Relaxed structures from a DFT study of the P vacancy at the In core of the 90° Shockley partial in InP (F-43m)

They can include metastable forms and reference structures, such as a clean host or a free molecule. Learned potentials proposed many of the starting structures, and made any amorphous part.

The defect in the dipole's cell (In288P287, charge -1), relaxed in r2SCAN:
575
Lattice="20.4103 -20.5032 0.021 22.9027 20.5032 -0.0398 0 0 16.707" pbc="T T T"
P 11.418 -10.662 0.027
P 18.674 -10.671 0.012
In 13.835 -9.758 0.021
In 21.09 -9.821 0.007
P 21.132 -7.26 0.012
P 28.301 -7.271 0.007
P 13.864 -7.181 0.03
In 8.952 -6.362 0.026
In 16.309 -6.364 0.027
In 23.541 -6.4 0.007
In 30.697 -6.429 0.027
P 30.777 -3.861 0.013
P 37.691 -3.922 0
P 8.852 -3.809 0.016
P 16.448 -3.804 0.049
P 23.686 -3.838 0.006
In 18.898 -2.969 0.024
In 26.091 -2.962 -0.003
P 3.544 -0.439 0.044
In 21.698 0.44 0.013
P 36.884 2.94 -0.006
P 22.056 2.987 0.001
P 15.01 3.141 -0.01
In 17.391 3.918 0.006
In 24.475 3.862 -0.005
P 24.594 6.418 -0.001
P 31.885 6.362 0.041
P 17.442 6.459 0.009
In 19.833 7.289 0.001
In 27.015 7.265 0.004
In 34.31 7.26 -0.004
P 12.645 9.802 -0.014
P 19.838 9.84 0.007
P 27.051 9.826 -0.003
In 15.039 10.634 0.035
In 22.234 10.697 -0.007
In 29.473 10.687 0.013
P 29.438 13.248 -0.012
P 22.177 13.254 -0.015
In 17.389 14.032 -0.002
In 24.583 14.106 -0.022
In 19.638 17.499 -0.032
P 19.271 -0.426 0.062
In 31.866 3.784 0.115
P 15.002 13.183 0.09
In 14.722 0.61 0.177
In 33.18 -3.082 0.29
P 33.933 -0.611 0.9
In 12.078 0.852 0.888
P 36.006 -0.622 1.742
P 30.045 -0.496 2.01
In 25.365 0.444 1.998
In 40.86 0.452 2.036
P 11.427 3.049 2.005
In 6.791 3.874 2.045
In 9.074 7.264 2.047
In 23.225 17.515 2.047
P 22.855 20.063 2.04
P 17.632 -17.503 2.088
In 20.046 -16.646 2.092
P 19.918 -14.092 2.093
P 27.093 -14.077 2.069
In 15.032 -13.257 2.099
In 22.326 -13.242 2.091
P 15.034 -10.68 2.099
P 22.286 -10.684 2.092
P 29.451 -10.691 2.084
In 31.855 -9.896 2.091
In 10.218 -9.751 2.119
In 17.46 -9.812 2.102
In 24.686 -9.825 2.092
P 31.84 -7.356 2.096
P 24.718 -7.268 2.092
P 10.227 -7.171 2.113
P 17.509 -7.247 2.113
In 19.934 -6.399 2.101
In 27.117 -6.425 2.09
In 12.643 -6.187 2.095
P 27.222 -3.865 2.082
P 5.19 -3.829 2.092
P 20.085 -3.839 2.111
P 12.664 -3.585 2.093
In 36.511 -3.135 2.104
In 22.508 -2.97 2.09
In 29.617 -3.038 2.098
In 7.616 -2.947 2.145
In 15.202 -2.877 2.108
P 22.923 -0.428 2.069
In 4.81 0.419 2.116
P 4.417 2.97 2.064
P 18.481 2.983 2.104
P 25.7 2.99 2.069
In 35.548 3.725 2.081
In 20.877 3.846 2.094
In 28.156 3.823 2.076
In 13.8 3.96 2.08
P 35.509 6.321 2.071
P 20.996 6.407 2.092
P 28.24 6.39 2.085
P 13.837 6.496 2.079
In 30.676 7.242 2.133
In 16.244 7.273 2.101
In 23.395 7.275 2.088
P 16.243 9.82 2.119
P 23.428 9.835 2.085
P 30.706 9.82 2.1
In 18.634 10.67 2.098
In 25.838 10.692 2.083
P 18.582 13.223 2.097
P 25.798 13.252 2.07
In 20.97 14.092 2.078
In 28.217 14.116 2.079
P 20.835 16.648 2.058
In 34.221 -6.535 2.226
P 7.259 -0.393 2.211
In 18.108 0.43 2.184
P 15.675 -0.36 2.316
P 33.034 2.885 2.252
P 34.162 -3.995 2.411
In 32.349 0.418 2.651
In 28.82 0.428 4.043
In 37.091 0.432 3.993
P 26.434 -0.44 4.135
P 39.572 -0.431 4.054
In 1.161 0.435 4.145
P 36.854 2.974 4.15
P 7.932 3.056 4.135
In 39.296 3.844 4.13
P 10.28 6.449 4.124
P 24.433 16.652 4.14
In 19.638 17.532 4.135
P 21.244 -17.517 4.175
In 23.651 -16.667 4.175
P 16.279 -14.101 4.181
P 23.515 -14.11 4.177
In 25.912 -13.259 4.173
In 18.7 -13.241 4.18
P 11.419 -10.679 4.199
P 18.674 -10.682 4.183
P 25.856 -10.704 4.177
In 28.252 -9.876 4.173
In 13.83 -9.753 4.175
In 21.089 -9.828 4.181
P 21.134 -7.27 4.183
P 28.246 -7.332 4.18
P 13.853 -7.175 4.165
In 30.656 -6.591 4.192
In 23.539 -6.404 4.178
In 8.976 -6.292 4.2
In 16.296 -6.344 4.195
P 30.637 -4.067 4.171
P 37.701 -3.895 4.206
P 16.407 -3.785 4.206
P 23.679 -3.847 4.175
P 8.958 -3.738 4.195
In 3.939 -2.994 4.182
In 18.869 -2.968 4.192
In 26.083 -2.987 4.167
P 3.565 -0.447 4.163
P 19.316 -0.434 4.242
In 21.747 0.433 4.18
In 8.625 0.554 4.248
P 29.353 2.947 4.187
P 14.931 3.047 4.151
P 22.071 2.982 4.173
In 24.488 3.848 4.16
In 10.314 3.895 4.198
In 17.31 3.867 4.185
P 17.414 6.423 4.189
P 24.602 6.409 4.169
P 31.878 6.351 4.246
In 34.31 7.242 4.166
In 12.66 7.301 4.176
In 19.807 7.266 4.18
In 27.02 7.265 4.17
P 12.639 9.842 4.177
P 19.83 9.821 4.182
P 27.057 9.827 4.168
In 15.049 10.622 4.217
In 22.224 10.685 4.174
In 29.477 10.7 4.18
P 22.173 13.242 4.166
P 29.462 13.264 4.162
In 17.392 14.051 4.192
In 24.576 14.097 4.159
In 11.421 -2.601 4.263
In 14.171 0.56 4.315
In 31.848 3.774 4.334
P 15.024 13.163 4.268
In 32.922 -3.12 4.491
P 32.247 -0.632 5.129
In 11.338 0.186 5.164
P 30.168 -0.629 5.954
P 36.122 -0.496 6.136
In 40.832 0.438 6.144
In 29.577 -3.123 6.243
In 7.601 -2.947 6.239
P 7.149 -0.418 6.178
In 4.756 0.421 6.238
In 25.337 0.457 6.249
P 11.47 2.854 6.176
P 4.416 2.976 6.24
In 6.799 3.863 6.239
In 13.762 3.9 6.227
In 28.121 3.851 6.249
In 9.085 7.266 6.218
P 25.795 13.242 6.248
In 28.212 14.103 6.244
P 20.834 16.661 6.227
In 23.225 17.527 6.226
P 22.863 20.078 6.183
P 17.61 -17.513 6.26
In 20.033 -16.659 6.261
P 19.907 -14.101 6.27
P 27.101 -14.082 6.264
In 22.318 -13.252 6.265
In 15.073 -13.216 6.27
P 15.049 -10.652 6.261
P 22.277 -10.692 6.271
P 29.453 -10.686 6.262
In 31.852 -9.873 6.294
In 10.215 -9.769 6.29
In 17.473 -9.804 6.269
In 24.676 -9.832 6.261
P 24.703 -7.277 6.269
P 31.84 -7.331 6.305
P 10.229 -7.195 6.279
P 17.521 -7.246 6.265
In 27.105 -6.452 6.27
In 19.943 -6.398 6.27
In 12.675 -6.301 6.289
P 27.185 -3.897 6.268
P 5.182 -3.846 6.271
P 12.735 -3.756 6.261
P 20.094 -3.844 6.265
In 22.514 -2.976 6.264
In 36.503 -3.044 6.278
In 15.197 -2.891 6.316
P 22.929 -0.436 6.262
P 15.567 -0.341 6.346
In 18.031 0.427 6.294
P 18.475 2.974 6.263
P 25.682 3 6.259
In 20.874 3.837 6.259
In 35.64 3.848 6.28
P 20.995 6.401 6.264
P 28.228 6.409 6.266
P 35.558 6.406 6.256
P 13.834 6.454 6.255
In 16.23 7.26 6.281
In 23.397 7.266 6.258
In 30.66 7.262 6.312
P 16.242 9.812 6.305
P 23.428 9.827 6.261
P 30.697 9.83 6.274
In 18.634 10.659 6.271
In 25.839 10.682 6.257
P 18.592 13.211 6.27
In 20.972 14.102 6.252
In 34.232 -6.524 6.372
P 33.219 2.943 6.433
P 34.186 -3.979 6.488
In 33.841 0.467 6.821
P 10.725 -0.429 7.808
In 11.303 -2.895 8.237
In 29.115 0.435 8.197
In 37.361 0.408 8.17
In 10.343 3.864 8.213
P 21.238 -17.519 8.348
In 23.643 -16.665 8.343
In 25.909 -13.21 8.333
P 25.874 -10.657 8.349
In 28.279 -9.826 8.348
P 16.474 -3.827 8.347
In 26.091 -2.961 8.348
P 19.328 -0.438 8.33
P 26.629 -0.432 8.263
P 39.749 -0.447 8.275
In 1.162 0.431 8.326
In 8.342 0.392 8.264
In 21.735 0.441 8.329
P 36.882 2.94 8.347
P 7.97 2.967 8.304
P 22.067 2.989 8.349
P 29.388 2.975 8.316
P 14.996 3.126 8.321
In 17.366 3.908 8.349
In 24.481 3.864 8.346
In 39.299 3.857 8.323
P 10.265 6.424 8.296
In 12.651 7.267 8.338
P 12.645 9.808 8.35
In 22.236 10.7 8.349
P 22.182 13.258 8.342
P 29.444 13.25 8.34
In 24.588 14.111 8.336
P 24.452 16.668 8.318
In 19.639 17.5 8.323
P 16.281 -14.089 8.363
P 23.521 -14.102 8.35
In 18.703 -13.233 8.36
P 11.418 -10.675 8.382
P 18.672 -10.672 8.362
In 13.847 -9.809 8.369
In 21.087 -9.821 8.359
P 13.897 -7.251 8.351
P 21.131 -7.26 8.363
P 28.299 -7.268 8.36
In 8.96 -6.357 8.364
In 16.322 -6.382 8.359
In 23.539 -6.398 8.359
In 30.696 -6.428 8.381
P 30.775 -3.86 8.368
P 37.691 -3.921 8.356
P 8.868 -3.806 8.351
P 23.686 -3.836 8.356
In 3.963 -2.976 8.361
In 18.913 -2.975 8.36
P 3.599 -0.429 8.352
P 24.597 6.42 8.352
P 31.883 6.356 8.397
P 17.444 6.454 8.364
In 19.832 7.289 8.354
In 27.017 7.268 8.357
In 34.307 7.251 8.352
P 19.841 9.841 8.362
P 27.052 9.828 8.351
In 15.04 10.636 8.392
In 29.473 10.689 8.362
P 15.003 13.186 8.447
In 17.389 14.034 8.354
In 14.592 0.598 8.533
In 31.865 3.78 8.47
In 33.178 -3.081 8.644
P 33.928 -0.611 9.255
In 12.082 0.575 9.722
P 36.002 -0.621 10.096
P 12.751 -3.726 10.297
In 25.374 0.446 10.349
P 11.426 3.013 10.344
P 17.634 -17.501 10.44
In 20.05 -16.645 10.438
P 19.917 -14.09 10.445
P 27.09 -14.066 10.41
In 22.327 -13.24 10.437
P 22.284 -10.682 10.445
P 29.448 -10.688 10.433
In 31.852 -9.892 10.449
In 24.684 -9.823 10.441
P 24.714 -7.265 10.447
In 27.113 -6.422 10.443
In 12.678 -6.297 10.394
P 27.217 -3.861 10.437
In 22.513 -2.965 10.442
In 15.269 -2.93 10.42
P 30.038 -0.494 10.367
P 22.933 -0.424 10.41
In 4.839 0.427 10.428
In 40.868 0.454 10.38
P 4.412 2.972 10.408
P 18.503 2.987 10.439
P 25.706 2.993 10.421
In 35.547 3.722 10.436
In 28.159 3.826 10.43
In 6.78 3.888 10.35
In 13.78 3.929 10.39
In 20.893 3.856 10.442
P 35.51 6.317 10.427
P 21.005 6.415 10.444
P 28.242 6.393 10.439
P 13.838 6.472 10.438
In 9.074 7.268 10.372
In 16.239 7.264 10.449
In 23.404 7.284 10.443
P 23.437 9.844 10.439
In 25.848 10.704 10.437
P 25.815 13.266 10.426
In 20.97 14.092 10.433
In 28.236 14.135 10.429
P 20.836 16.649 10.413
In 23.225 17.517 10.402
P 22.866 20.066 10.367
In 15.035 -13.268 10.46
P 15.04 -10.694 10.464
In 10.217 -9.758 10.472
In 17.462 -9.817 10.455
P 31.839 -7.353 10.453
P 17.512 -7.251 10.461
P 10.233 -7.176 10.457
In 19.937 -6.399 10.454
P 5.234 -3.808 10.455
P 20.091 -3.838 10.458
In 36.509 -3.133 10.457
In 29.613 -3.036 10.452
In 7.67 -2.916 10.468
P 7.305 -0.368 10.486
P 15.913 -0.444 10.481
In 18.278 0.427 10.467
In 30.676 7.243 10.488
P 16.242 9.813 10.474
P 30.706 9.823 10.452
In 18.632 10.666 10.451
P 18.583 13.221 10.451
In 34.22 -6.533 10.58
P 33.033 2.883 10.608
P 34.161 -3.994 10.766
In 32.345 0.417 11.006
P 12.316 -0.427 12.145
In 37.096 0.433 12.345
P 39.578 -0.43 12.4
In 28.814 0.43 12.402
In 10.28 3.923 12.442
P 21.238 -17.518 12.525
In 23.642 -16.663 12.518
P 16.282 -14.1 12.544
P 23.511 -14.108 12.526
In 25.906 -13.255 12.514
In 18.703 -13.238 12.535
P 18.674 -10.677 12.543
P 25.853 -10.701 12.527
In 28.248 -9.873 12.521
In 13.835 -9.762 12.538
In 21.089 -9.825 12.536
P 21.13 -7.264 12.543
P 28.243 -7.33 12.532
P 13.858 -7.181 12.524
In 30.653 -6.587 12.546
In 16.307 -6.362 12.549
In 23.536 -6.4 12.535
In 9.036 -6.234 12.547
P 30.634 -4.064 12.525
P 23.674 -3.842 12.534
P 9.069 -3.63 12.545
In 3.949 -2.987 12.53
In 18.891 -2.965 12.544
In 26.08 -2.984 12.525
In 11.652 -2.89 12.454
P 3.563 -0.442 12.472
P 26.425 -0.435 12.497
In 1.156 0.435 12.478
In 14.697 0.411 12.532
In 21.794 0.439 12.538
P 29.353 2.948 12.543
P 14.921 2.98 12.473
P 22.086 2.992 12.524
P 36.858 2.975 12.504
P 7.878 3.115 12.479
In 17.31 3.833 12.519
In 39.301 3.844 12.485
In 24.501 3.859 12.514
P 17.406 6.394 12.537
P 24.617 6.422 12.523
P 10.261 6.47 12.47
In 34.311 7.241 12.521
In 12.654 7.288 12.521
In 19.801 7.253 12.53
In 27.035 7.285 12.523
P 12.638 9.83 12.531
P 19.827 9.811 12.534
P 27.081 9.853 12.521
In 22.222 10.682 12.527
In 29.504 10.738 12.531
P 22.175 13.24 12.519
P 29.511 13.317 12.514
In 17.39 14.049 12.544
In 24.579 14.099 12.511
P 24.442 16.655 12.492
In 19.635 17.532 12.486
P 11.421 -10.677 12.553
P 37.699 -3.897 12.558
P 16.427 -3.8 12.556
P 19.372 -0.435 12.591
P 31.879 6.353 12.6
In 15.046 10.618 12.568
P 15.022 13.159 12.621
In 8.327 0.593 12.655
In 31.848 3.775 12.689
In 32.921 -3.119 12.845
P 32.246 -0.631 13.485
In 10.81 0.577 13.902
P 30.167 -0.628 14.309
P 36.125 -0.496 14.488
In 40.834 0.436 14.493
P 11.429 3.015 14.531
P 22.866 20.079 14.528
P 17.612 -17.515 14.615
In 20.033 -16.659 14.616
P 19.909 -14.101 14.624
P 27.082 -14.065 14.621
In 22.32 -13.253 14.62
In 15.075 -13.206 14.631
P 22.278 -10.693 14.625
P 29.447 -10.678 14.613
P 15.047 -10.638 14.632
In 31.85 -9.873 14.642
In 10.219 -9.759 14.64
In 17.474 -9.796 14.631
In 24.678 -9.834 14.617
P 24.703 -7.278 14.624
P 10.23 -7.175 14.638
P 17.514 -7.235 14.639
In 27.104 -6.453 14.625
In 19.94 -6.392 14.632
In 12.673 -6.292 14.639
P 27.184 -3.897 14.622
P 5.204 -3.843 14.613
P 20.086 -3.834 14.635
P 12.737 -3.708 14.649
In 29.575 -3.122 14.598
In 22.511 -2.971 14.626
In 36.503 -3.044 14.631
In 7.624 -2.927 14.612
P 6.981 -0.437 14.596
P 22.916 -0.429 14.65
In 4.617 0.42 14.616
In 25.33 0.46 14.618
P 4.382 2.98 14.599
P 18.483 2.984 14.615
P 25.682 3.003 14.616
In 20.887 3.843 14.609
In 6.754 3.888 14.596
In 13.816 3.855 14.573
In 28.122 3.856 14.604
In 35.644 3.85 14.633
P 13.832 6.415 14.594
P 20.999 6.405 14.617
P 28.231 6.416 14.621
P 35.561 6.409 14.611
In 16.227 7.247 14.626
In 9.065 7.277 14.562
In 23.402 7.27 14.609
P 23.433 9.83 14.613
P 30.701 9.842 14.627
In 18.63 10.651 14.622
In 25.845 10.686 14.609
P 18.589 13.204 14.621
P 25.802 13.245 14.598
In 20.969 14.098 14.602
In 28.219 14.108 14.596
P 20.83 16.658 14.577
In 23.22 17.526 14.573
P 31.84 -7.331 14.656
In 34.231 -6.524 14.724
In 15.245 -2.928 14.673
P 15.687 -0.39 14.736
In 18.138 0.435 14.659
In 30.663 7.27 14.664
P 16.237 9.799 14.654
P 34.186 -3.98 14.841
P 33.222 2.945 14.787
In 33.844 0.468 15.173
P 10.483 -0.501 16.255
In 37.365 0.407 16.522
P 26.629 -0.433 16.623
P 39.754 -0.448 16.628
In 29.115 0.437 16.551
In 10.28 3.924 16.617
P 21.23 -17.52 16.708
In 23.632 -16.662 16.714
P 16.284 -14.088 16.718
P 23.518 -14.102 16.71
In 18.706 -13.233 16.716
In 25.904 -13.211 16.704
P 25.874 -10.659 16.708
In 28.279 -9.829 16.706
In 3.952 -2.981 16.702
In 11.293 -2.928 16.68
In 1.121 0.427 16.698
In 8.131 0.404 16.689
P 7.933 2.983 16.659
P 29.389 2.977 16.669
In 39.3 3.857 16.677
P 10.254 6.462 16.65
In 12.659 7.26 16.678
P 24.443 16.662 16.661
